{"formula": "Pt2SSe3", "case": "neutral antisite Pt on the Se sublattice (Pt(Se)) (site 1 of 2) in a sheet, 24-atom supercell, referenced to the pure elements", "xc": "TM", "remark": "doubtful: it includes the strain energy of another functional's geometry", "defect formation enthalpy ΔH_f [eV]": 2.42}
{"formula": "In3Al3P4As2", "sg": "P3m1", "case": "neutral In vacancy (site 1 of 3), 36-atom cell, from the pure elements", "xc": "r2SCAN+D3(BJ)", "remark": "doubtful: it includes the strain energy of another functional's geometry", "defect formation enthalpy ΔH_f [eV]": 4.78}
{"formula": "Mg3Y3PdCuGa", "sg": "P3", "case": "neutral N interstitial, 27-atom cell, from the pure elements", "xc": "DFT-PBEsol", "defect formation enthalpy ΔH_f [eV]": -1.99}
{"formula": "Mg2Pb2SnS5", "sg": "R3m", "case": "neutral Pb vacancy (site 1 of 2), 30-atom cell, from the pure elements", "xc": "DFT (LDA)", "remark": "doubtful: it includes the strain energy of another functional's geometry", "defect formation enthalpy ΔH_f [eV]": 1.48}
{"formula": "Al12FeMn", "sg": "Amm2, orthorhombic", "case": "neutral vacant Al site (Vac(Al)) (next to 9 Al and 2 Mn), 28-atom supercell, referenced to the pure elements", "xc": "DFT-r2SCAN", "remark": "doubtful: the cells may be in different spin or electronic states, so their differences needn't come from the stated change", "defect formation enthalpy ΔH_f [eV]": 1.55}
{"formula": "Cu4Ga3PtY2", "sg": "P-4m2, tetragonal", "case": "neutral antisite Pt on the Ga sublattice (Pt(Ga)) (5-fold site), 30-atom supercell, referenced to the pure elements", "xc": "optB88-vdW", "remark": "doubtful: it includes the strain energy of another functional's geometry", "defect formation enthalpy ΔH_f [eV]": -0.30}
{"formula": "AlGa3Sb4", "sg": "Pm, monoclinic", "case": "neutral vacant Sb site (Vac(Sb)) (site 2 of 4), 32-atom supercell, referenced to the pure elements", "xc": "DFT-PBEsol", "defect formation enthalpy ΔH_f [eV]": 2.73}
{"formula": "Ga5RhSc", "sg": "P4/mmm, tetragonal", "case": "neutral vacant Ga site (Vac(Ga)) (12-fold site), 28-atom supercell, referenced to the pure elements", "xc": "PET-MAD-S 1.6 (machine-learned potential)", "defect formation enthalpy ΔH_f [eV]": 1.12}